Simulation summary

Calculations on CH2CHCHCH2 overlayer on Mo(110) (1.12 nm² cell) with optB88-vdW//rev-vdW-DF2 (remark: a forced packing, past saturation) yield an average adsorption energy per adsorbate at a coverage of 4.5 nm⁻² (negative if bound) of -1.57 eV.

Calculations on an adlayer of dmbd on Ru(10-15) (1.69 nm² cell, dmbd: 2,3-dimethylbutadiene) with r²SCAN+rVV10//rev-vdW-DF2 (remark: not checked against measurements) yield an average adsorption energy per adsorbate at a coverage of 0.6 nm⁻² (negative if bound) of -3.58 eV, an average adsorption energy per adsorbate at a coverage of 1.2 nm⁻² (negative if bound) of -3.47 eV, an average adsorption energy per adsorbate at a coverage of 1.8 nm⁻² (negative if bound) of -3.35 eV, an average adsorption energy per adsorbate at a coverage of 2.4 nm⁻² (negative if bound) of -3.15 eV and an average adsorption energy per adsorbate at a coverage of 3.0 nm⁻² (negative if bound) of -2.50 eV.

Calculations on an adlayer of CH3 on Ir(111) (1.03 nm² cell) with optB88-vdW//rev-vdW-DF2 (remark: at best metastable in rev-vdW-DF2; a forced packing, past saturation) yield an average adsorption energy per adsorbate at a coverage of 13.6 nm⁻² (negative if bound) of -0.86 eV.